As measured, SeZn (F-43m) has a linear thermal expansion coefficient of 7.8 10⁻⁶/K (sphalerite).
Task: estimate the r2SCAN result for zinc-blende SeZn (F-43m, No. 216).
Answer: share of the positive part of the expansion at 300 K that modes with a negative Grüneisen parameter cancel, by r2SCAN 14 %, mean linear thermal expansion at 300 K in the full quasi-harmonic approximation by r2SCAN 8.2 10⁻⁶/K and thermal pressure coefficient with every mode excited by r2SCAN 1.59 MPa/K